Calculated properties

Q: What does DFT-r2SCAN give for orthorhombic Zn₂Au₅Ca (No. 71)?
A: The N(EF) is 0.32 per eV per atom.